Simulation summary

## LaMgCuGa2 in I-4m2
DFT (r2SCAN) results
quadrupole coupling size (Mg): 3.22 MHz
highest NQR line (Mg): 0.965 MHz
field gradient Vzz (Cu): -0.76 ×10²¹ V/m²
field gradient's asymmetry (Cu): 0.00
quadrupole coupling size (Cu): 4.06 MHz
highest NQR line (Cu): 2.03 MHz

## BiCuTi in Pmma
r2SCAN+rVV10 results
quadrupole coupling size (Cu): 25.7 MHz
highest NQR line (Cu): 14.5 MHz
field gradient Vzz (Bi): 44.7 ×10²¹ V/m²
field gradient's asymmetry (Bi): 0.30
quadrupole coupling size (Bi): 456 MHz
highest NQR line (Bi): 75.5 MHz

## Mn2CoInN in P4/mmm
DFT (r2SCAN) results
quadrupole coupling size (Co): 56.8 MHz
highest NQR line (Co): 11.7 MHz
field gradient Vzz (In): -2.36 ×10²¹ V/m²
field gradient's asymmetry (In): 0.35
quadrupole coupling size (In): 44.0 MHz
highest NQR line (In): 7.26 MHz

## MgSb2Se4 in C2/m
r2SCAN+rVV10 results
quadrupole coupling size (Sb): 199 MHz
highest NQR line (Sb): 59.8 MHz